Computed values

a-InGaZnO<sub>4</sub> (low density, 4.75 g/cc), O atom (bonded to 2 Ga and 1 Zn; 2.94 Å from the defect) at interstitial H (charge -1; as H on metal; nearest metals Ga at 1.7 Å, Zn at 1.7 Å, Zn at 3.4 Å, In at 3.6 Å and Zn at 3.6 Å) by DFT-r2SCAN (remark: not checked against measurements; a learned potential made the glass; usually not the lowest form at this charge; without the cell's charged background, about 0.2 eV higher per unit of positive charge; with the core hole its sign may differ) -> O 1s binding energy shift without final-state effects, relative to the O average in the defect-free film -0.36 eV, initial-state oxygen 1s core-electron binding energy minus that of the same atom without the defect -0.61 eV